r2SCAN gives rhombohedral MgPdF₆ (R3̄) a compression modulus of 39 GPa.